{"formula": "an extra In atom in organosilicate glass (SiCOH) with one methyl group to three Si", "case": "charge 0, mean over cells' lowest sites", "xc": "r2SCAN+rVV10 on r2SCAN geometries", "remark": "not checked against measurements; the glass is a bond-switching model", "insertion energy relative to bulk In [eV]": 2.05, "dissolution energy with respect to a free In atom [eV]": -0.59}
{"formula": "AlN (amorphous)", "case": "one H2 molecule, lowest-energy site in one cell, centered 1.98 Å from the nearest atom of the pristine glass, shortest contact H–Al 1.95 Å", "xc": "rev-vdW-DF2 on r2SCAN+rVV10 geometries", "remark": "not checked against measurements; a learned potential made the glass; for the intact gas, which may also react with the glass", "E(host + dissolved gas) − E(host) − E(free gas) [eV]": 0.69}
{"formula": "ZrN", "sg": "Fm-3m", "case": "Ru on N's site", "xc": "PBEsol on r2SCAN geometries", "remark": "not checked against measurements", "defect formation energy of dissolved Ru, chemical potentials set by bulk Ru and N2 [eV]": 7.36}
{"formula": "Ti-Al compound TiAl3", "sg": "I4/mmm, no. 139", "case": "substitutional iridium impurity at the aluminum site, most favorable crystallographically distinct site", "xc": "RPBE on r2SCAN geometries", "remark": "not checked against measurements", "solution energy of Ir relative to bulk Ir and bulk Al [eV]": -0.41}
{"formula": "molybdenum silicide (MoSi2)", "sg": "I4/mmm, no. 139", "case": "substitutional ruthenium impurity at the silicon site, chemical potentials bounded by the elemental phases or spontaneous vacancy formation, competing compounds not considered", "xc": "PBEsol on r2SCAN geometries", "remark": "not checked against measurements; may not be converged with the cell's size", "dissolution energy of Ru from bulk Ru (Mo-rich) [eV]": 2.72, "dissolution energy of Ru from bulk Ru (Si-rich) [eV]": 3.62}
{"formula": "amorphous SiO2 of ordinary density, built by bond switching", "case": "one CO2 molecule, at one cell's lowest site, centred 2.98 Å from the nearest atom of the undisturbed glass, closest contact O to O 2.85 Å", "xc": "r2SCAN+rVV10", "remark": "not checked against measurements; the glass is a bond-switching model", "E(host + dissolved gas) − E(host) − E(free gas) [eV]": -0.45, "vibrational zero-point contribution to the solution energy E_sol [eV]": 0.02}
{"formula": "nickel silicide (NiSi)", "sg": "Pnma, no. 62", "case": "substitutional gallium impurity at the nickel site, chemical potentials bounded by the elemental phases or spontaneous vacancy formation, competing compounds not considered", "xc": "r2SCAN", "remark": "not checked against measurements", "dissolution energy of Ga from bulk Ga (Ni-rich) [eV]": 2.76, "dissolution energy of Ga from bulk Ga (Si-rich) [eV]": 1.82}
{"formula": "Co", "sg": "Fm-3m, no. 225", "case": "bound vacancy–oxygen pair, ferromagnetic, O coordinated by 5 Co, including the vacancy formation energy, referenced to H2O with H2 released", "xc": "RPBE", "remark": "not checked against measurements", "solution energy E_sol excluding zero-point energy [eV]": 3.24, "zero-point-corrected energy of solution ΔE_sol [eV]": 3.02}